DFT results

crystal; system; functional; remark; result
a-ZrO₂; reaction Zr-O + H2 → Zr-H + H-O of one molecule with one Zr-O bond, bond selected as typical, Zr–O distance 2.12 Å, first shell of 7 O for the attacked Zr and 3 Zr for the leaving O, Zr–O–Zr angles involving the bond 107°, 108°; PBE0-D3(BJ) on r2SCAN+rVV10 geometries; "a learned potential made the glass; the attacked bond doesn't fully break"; "theoretical HOMO–LUMO gap of the transition-state cell at Γ 5.23 eV; theoretical HOMO–LUMO gap of the product cell at Γ 5.40 eV"
a-HfAl₂O₅; reaction Al-O + H2O → Al-OH + H-O of one molecule with one Al-O bond, one reaction site chosen for a low transition state: 1.71 Å bond, attacked Al 4-fold coordinated by O, leaving O linked to 2 Al and 1 Hf, making angles of 123° and 128° with the bond; PBE0-D3(BJ) on r2SCAN+rVV10 geometries; a learned potential made the glass; "theoretical E_LUMO − E_HOMO at Γ for the starting cell without the molecule 6.58 eV; theoretical HOMO–LUMO gap of the reactant-complex cell at Γ 6.66 eV"
a-Si₄O₅N₂; reaction Si-N + H2O → Si-OH + H-N of one molecule with one Si-N bond, one representative scissile bond of 1.73 Å making angles of 107° and 129° at N, first shells: 2 O and 2 N around the attacked Si, 3 Si around the leaving N; PBE0-D3(BJ) on r2SCAN+rVV10 geometries; "a learned potential made the glass; the attacked bond doesn't fully break"; "theoretical HOMO–LUMO gap of the transition-state cell at Γ 6.62 eV; theoretical HOMO–LUMO gap of the product cell at Γ 6.57 eV"
organosilicate glass (SiCOH) with one methyl group to each Si (modelled as Si22C22O33H66); reaction Si-O + NH3 → Si-NH2 + H-O of one molecule with one Si-O bond, at one 1.63 Å bond picked as typical, with the attacked Si bonded to 3 O and 1 C, and the leaving O to 2 Si at an angle of 133° to the bond; PBE0-D3(BJ) on r2SCAN+rVV10 geometries; the glass is a bond-switching model; "theoretical E_LUMO − E_HOMO at Γ for the starting cell without the molecule 7.60 eV; theoretical HOMO–LUMO gap of the reactant-complex cell at Γ 7.03 eV; theoretical HOMO–LUMO gap of the transition-state cell at Γ 6.90 eV; theoretical HOMO–LUMO gap of the product cell at Γ 7.06 eV"
hydrogenated amorphous silicon carbonitride (a-SiCN:H, 39 at.% H, Si₃₆N₂₂C₂₈H₅₄ cell); reaction Si-N + HBr → Si-Br + H-N of one molecule with one Si-N bond, cleavage of one typical 1.77 Å bond between the attacked Si (bonded to 1 N, 3 C) and N (bonded to 3 Si, at 113° and 119° to the cleaved bond); PBE0-D3(BJ) on r2SCAN+rVV10 geometries; the glass is a bond-switching model; "theoretical E_LUMO − E_HOMO at Γ for the starting cell without the molecule 5.49 eV; theoretical HOMO–LUMO gap of the product cell at Γ 5.15 eV"
H-containing amorphous SiBCN (8 at.% H, simulated as Si₂₈B₂₄N₅₄C₈H₁₀); reaction Si-C + H2O → Si-OH + H-C of one molecule with one Si-C bond, one bond picked for low TS energy, r = 1.82 Å, attacked Si coordination: 3 N + 1 C, leaving C coordination: 1 B + 2 Si (106°, 133° to the bond); PBE0-D3(BJ) on r2SCAN+rVV10 geometries; "the glass is a bond-switching model; this glass's gap and easiest reactions may be those of defects"; "theoretical E_LUMO − E_HOMO at Γ for the starting cell without the molecule 3.94 eV; theoretical HOMO–LUMO gap of the reactant-complex cell at Γ 4.08 eV"
a-TiO₂; reaction Ti-O + HF → Ti-F + H-O of one molecule with one Ti-O bond, bond selected as typical, Ti–O distance 2.17 Å, first shell of 6 O for the attacked Ti and 3 Ti for the leaving O, Ti–O–Ti angles involving the bond 102°, 112°; r2SCAN+rVV10; a learned potential made the glass; theoretical E_LUMO − E_HOMO at Γ for the starting cell without the molecule 3.00 eV
a-HfO₂; reaction Hf-O + H2 → Hf-H + H-O of one molecule with one Hf-O bond, one site chosen for a low-lying TS, d(Hf–O) = 1.92 Å, ∠Hf–O–Hf = 113°, 7 O on the attacked Hf, 2 Hf on the leaving O; PBE0-D3(BJ) on r2SCAN+rVV10 geometries; "a learned potential made the glass; the attacked bond doesn't fully break; a higher saddle may lie on the way"; theoretical HOMO–LUMO gap of the transition-state cell at Γ 6.19 eV